First-principles data

r²SCAN gives CaGa2Si2As2 in R-3m (temperature: 300) a c-axis lattice thermal conductivity at 300 K from the Boltzmann transport equation with r2SCAN of 9.69 W/m·K.
r²SCAN predicts that CaTaNbO4 in Pma2 (temperature: 300) has a c-axis lattice thermal conductivity at 300 K from the Boltzmann transport equation with r2SCAN of 33.63 W/m·K.